Calculated properties

Within DFT-PBEsol, tin substituting for antimony (site 3 of 3) in ordered In0.6Ga0.4Sb (space group F222, orthorhombic) (1 out of 15) is found to have a ΔE_sub of 0.65 eV.
A (100)-oriented surface of InIr2Zr (space group I4/mmm, tetragonal) (film 6.4 angstroms in thickness) was studied in DFT (LDA), where its work function equals 4.48 eV.
Within r2SCAN+D3(BJ), the (10-11) surface of Ti2N (space group P-31m) (9.7 Å film) is found to have a work function of 2.98 eV.
A (100)-oriented surface of SnGaPt2Ca (space group P4/nmm, tetragonal) (film 8.5 angstroms in thickness) was studied in PET-MAD-S 1.6 (machine-learned potential), where its surface formation energy equals 0.87 J/m^2.
Tungsten substituting for titanium in AlTiLaGe2 (space group I-4m2, tetragonal) (1 out of 5) was studied in DFT-HSE06, where its near-Fermi-level density of states (DOS, window half-width ≈ 0.4 eV) equals 0.468 states/eV per atom.
Within DFT-PBEsol, a (110) surface slab of VCo (approx. thickness 10 Å, Cu instead of the outermost Co) is found to have a work function of 4.82 eV.
Within r2SCAN+D3(BJ)-ATM, a (0001)-oriented surface of SnPd2Ti2 (space group R-3m, rhombohedral) (film 14.2 angstroms in thickness) is found to have a work function of 3.76 eV.
Within LC-ωPBE, Eu substituting for K in KTlCl2 (space group R3m) (1 in 7) is found to have a total spin moment m_s of the cell of 8 μB and a largest atomic spin magnetic moment of 6.910 μB.
Within DFT-PBEsol, phosphorus substituting for magnesium in trirutile Bi2MgO6 (1 out of 4) is found to have a calculated gap between the highest occupied and lowest unoccupied levels of 0.000 eV.
Within mBEEF, a (101)-oriented surface of Al3PtCo2 (space group P4/mmm, tetragonal) (film 10.7 angstroms in thickness) (remark: doubtful: it includes the strain energy of another functional's geometry) is found to have a surface formation energy of 2.49 J/m^2.
PdGeBi (space group C2/m, monoclinic) was studied in DFT-HSE06 (remark: doubtful: it includes the strain energy of another functional's geometry), where its formation enthalpy equals -0.27 eV atom⁻¹.
Magnesium substituting for molybdenum in WC-type MoC (1 out of 18) was studied in DFT-PBEsol, where its ΔE_sub equals 3.76 eV.
Within DFT-r2SCAN, cobalt substituting for copper in ZnCu2RuY4 (space group R-3m, rhombohedral) (1 out of 8) is found to have an a of 4.903 Å, a cell length c of 23.96 Å, a mean dopant–neighbour distance over the 14 closest atoms of 3.174 Å and a change in cell volume per atom of -0.654 %.
A neutral vacancy on the silver sublattice (next to 7 Ag, 2 Au and 3 Pd) in Ag4AuPd (space group C2/m, monoclinic) (supercell size: 36 atoms) was studied in r2SCAN+rVV10+SOC, where its near-Fermi-level density of states (DOS, window half-width ≈ 0.4 eV) equals 0.270 states/eV per atom.
Within BEEF-vdW, a neutral carbon self-interstitial in WTa4C2N3 (space group P3m1, trigonal) (40-atom host supercell, chemical potentials taken from the elemental phases) (remark: doubtful: it includes the strain energy of another functional's geometry) is found to have an E_f of 5.33 eV.
Within SCAN+rVV10, CdRbK3P2 (space group R3m, rhombohedral) is found to have an average volume per atom of 36.4 Å³ per atom.
A neutral Mo-on-Ta antisite in TaNbMoRh (space group F-43m) (32-atom cell) was studied in DFT-HSE06, where its near-Fermi-level density of states (DOS, window half-width ≈ 0.4 eV) equals 0.665 states/eV per atom.
Within TASK, Ir substituting for Ta in Ba3SrTa2O9 (space group P-3m1) (1 in 4) is found to have a total spin moment m_s of the cell of 2.014 μB and a largest atomic spin magnetic moment of 1.212 μB.
Ag2B2SSe3 (space group C2, monoclinic) was studied in PET-MAD-S 1.6 (machine-learned potential), where its average volume per atom equals 18.3 Å³ per atom.
Within DFT-HSE06, the (010) surface of NaSnF2Br (space group P21/m) (4.0 Å film) is found to have a calculated bandgap of 5.00 eV.
Within SOGGA, a (100)-oriented surface of CoMn5 (space group Cmmm, orthorhombic) (film 7.0 angstroms in thickness) (remark: doubtful) is found to have a work function of 4.39 eV.
Ru substituting for Zn (site 5 of 8) in ZnS (space group P3m1) (1 in 24) was studied in r2SCAN+rVV10, where its total spin moment m_s of the cell equals 2 μB and its largest atomic spin magnetic moment equals 1.302 μB.
PbHgMg4Se4Te2 (space group Cm, monoclinic) was studied in EV93 (remark: doubtful), where its electron band mass equals 0.29 m_e.
SnNiF6 (space group R-3, rhombohedral) was studied in WC, where its largest atomic spin magnetic moment equals 1.687 μB.
Within PBEsol+DMFT, tantalum substituting for titanium in TiSn2O4 (space group P42/mbc, tetragonal) (1 out of 4) is found to have a max. long-lived d moment (PM state) of 0.861 μB and a maximum equal-time d-shell moment of 1.382 μB.
Within DFT-r2SCAN, the (311) surface of VRh3 (space group Pm-3m) (6.8 Å film) is found to have a near-Fermi-level density of states (DOS, window half-width ≈ 0.2 eV) of 1.061 states/eV per atom.
Within PET-OMat-S (machine-learned potential), HfPdSi (space group P-62m) is found to have a Hill-averaged shear modulus G_H of 71.79 GPa, a Hill-averaged Young's modulus of 187.4 GPa, a C11 of 240.4 GPa, a C12 of 104.3 GPa, a C13 of 132.3 GPa and a C33 of 226.3 GPa.
The (001) surface of Zr3NbN3 (space group Cmcm) (6.9 Å film) was studied in DFT-HSE06 (remark: doubtful: it includes the strain energy of another functional's geometry), where its surface formation energy equals 1.69 J/m^2.
Within DFT (LDA), a (111)-oriented surface of L12 Al3Ti (space group Pm-3m, cubic) (film 4.6 angstroms in thickness) is found to have a work function of 4.53 eV.
Manganese substituting for platinum in PtHfSi (space group Pnma, orthorhombic) (1 out of 8) was studied in DFT-HSE06 (remark: doubtful: the cell isn't fully relaxed), where its ΔE_sub equals 2.00 eV.
The (001) surface of marcasite-type NiSe2 (space group Pnnm) (7.3 Å film) was studied in PBEsol+DMFT, where its max. long-lived d moment (PM state) equals 0.217 μB and its maximum equal-time d-shell moment equals 1.087 μB.
Within PET-MAD-S 1.6 (machine-learned potential), Mo2NbN3 (space group P6322, hexagonal) is found to have a Hill-averaged shear modulus G_H of 164.8 GPa, a Hill-averaged Young's modulus of 413.7 GPa, a max. Γ phonon freq. (computed cell) of 550.0 cm⁻¹, a mixing enthalpy with respect to P63/mmc MoN and P63/mmc NbN of -15.26 meV atom⁻¹, a VRH Poisson's ratio of 0.255 and a polycrystalline P-wave velocity of 7.553 km s⁻¹.